Task: estimate the r²SCAN, with independent particles result for Hf₃CuSi₃ (C2/m).
Answer: film's extinction coefficient k at 365 nm 2.45 and film's refractive index n at 365 nm 3.06